First-principles data

With DFT (r2SCAN), we obtain for La2MnPt4Ge3 (P-4m2) a calculated band gap in the presence of spin-orbit coupling of 0.00 eV.
Calculations on Na3Np3SnS8 (R-3m) with DFT (r2SCAN) yield a Np spin moment magnitude (with SOC) of 3.34 μB and a total spin magnetization with SOC of 10.84 μB per formula unit.
With r2SCAN+U, we obtain for TlSn2MoF8 (P-1) a closest Sn–F contact distance of 2.03 Å, a closest Mo–F contact distance of 2.06 Å and a closest Tl–F contact distance of 2.73 Å.
Calculations on Cs2NpB2O7 (C2/c) with DFT (r2SCAN) yield a closest B–O contact distance of 1.35 Å, a closest Np–O contact distance of 1.82 Å and a closest Cs–O contact distance of 3.00 Å.
With DFT (r2SCAN), we obtain for BaMg2Zn9 (R-3m) a reflectivity (450 nm) of 77 %, a reflectivity (550 nm) of 74 %, a reflectivity (633 nm) of 71 % and a reflectivity (650 nm) of 70 %.
With r2SCAN+U, we obtain for Mg14NiCoO16 (Pmmm) a C11 of 316 GPa, a C12 of 98.1 GPa, a C13 of 99.2 GPa, a C22 of 315 GPa, a C23 of 99.7 GPa and a C33 of 315 GPa.
Calculations on BaZn2F7 (Cmmm) with DFT (r2SCAN) yield a hyperbolic window width of 0.00 eV and a mean ε2 over 800–2500 nm (interband only, no Drude term) of 3.0.
With DFT (r2SCAN), we obtain for NaLuO2 (R-3m) an energy offset between the first and second valence bands of 0.00 eV.
Calculations on Y2ZnTe4 (Pnma) with r2SCAN+rVV10 yield an a-axis hole effective mass of 0.43 m_0, an effective hole mass parallel to b of 0.44 m_0 and a m_h* (∥ c) of 0.67 m_0.
Calculations on LaRhPd (Imma) with DFT (r2SCAN) yield an ε″ (interband, 3 eV) of 19 and an ε″ (interband, 5 eV) of 9.3.
With r2SCAN+rVV10 shifted to the HSE06 gap, we obtain for PO2F (P212121) a RI (long-wavelength limit) of 1.54, an optical permittivity ε_opt of 2.36, a RI at 589 nm of 1.55, a long-wavelength birefringence of 0.084, a Δn(589 nm) of 0.088 and a V-number of 88.
Calculations on AcVO4 (I41/amd) with DFT (r2SCAN) yield an E_g (r2SCAN, no SOC) of 3.52 eV.
With DFT (r2SCAN), we obtain for TiPt9Al2 (P4/mmm) an optical absorption per unit volume of a small spherical particle in water between 400 and 700 nm of 8.6 μm²/μm³ and an optical absorption per unit volume of a small spherical particle in water between 700 and 1350 nm of 2.9 μm²/μm³.
Calculations on Y3TaPt12 (P4/mmm) with DFT (r2SCAN) yield a reflectivity (450 nm) of 62 %, a reflectivity (550 nm) of 60 %, a reflectivity (633 nm) of 56 % and a reflectivity (650 nm) of 55 %.
Calculations on Er3B5O12 (Pmna) with DFT (r2SCAN) yield an average electron effective mass of 1.60 m_0.
Calculations on C7H9NO2 (P-1) with r2SCAN+rVV10 yield a 2p-projected electron count per C site in the occupied bands of 2.8, a centroid of the occupied C 2p PDOS (E_VBM = 0) of -4.55 eV, a 1s-projected electron count per H site in the occupied bands of 0.6, a centroid of the occupied H 1s PDOS (E_VBM = 0) of -5.22 eV, a 2p-projected electron count per O site in the occupied bands of 4.7 and a centroid of the occupied O 2p PDOS (E_VBM = 0) of -3.15 eV.
With r2SCAN+rVV10, we obtain for C12H28Cd3N30O2 (C2) a C46 of -0.3 GPa.
With DFT (r2SCAN), we obtain for Nb9Ni4Ge (I4/mcm) a ρλ along the worst axis of 29.8 ×10⁻¹⁶ Ω m².
Calculations on CdPu2O8 (C2/m) with DFT (r2SCAN) yield an average electron effective mass of 4.00 m_0.
Calculations on Sc2Hf3ZrN6 (C2/m) with hybrid DFT (HSE06) yield a calculated band gap E_g of 0.00 eV.
Calculations on YCoBC (P4/nmm) with DFT (r2SCAN) yield a ρλ along the worst axis of 54.9 ×10⁻¹⁶ Ω m².
With r2SCAN+U, we obtain for Cu2Fe3Sb(PO4)6 (P1) an avg. Bader charge (Cu) of 1.38 e, an avg. Bader charge (Fe) of 2.07 e, an avg. Bader charge (Sb) of 3.25 e, an avg. Bader charge (P) of 3.90 e and an avg. Bader charge (O) of -1.48 e.
Calculations on C10H13BrN2O4 (P21) with r2SCAN+rVV10 yield a closest H–N contact distance of 1.03 Å, a closest C–H contact distance of 1.08 Å, a closest C–O contact distance of 1.21 Å, a closest O–N contact distance of 1.23 Å, a C–C nearest-neighbor distance of 1.38 Å and a closest H–Br contact distance of 2.31 Å.
With r2SCAN+U, we obtain for Sr7CaMn5Ti3O24 (Cm) an avg. Bader charge (Sr) of 1.62 e, an avg. Bader charge (Ca) of 1.64 e, an avg. Bader charge (Mn) of 2.02 e, an avg. Bader charge (Ti) of 2.37 e and an avg. Bader charge (O) of -1.26 e.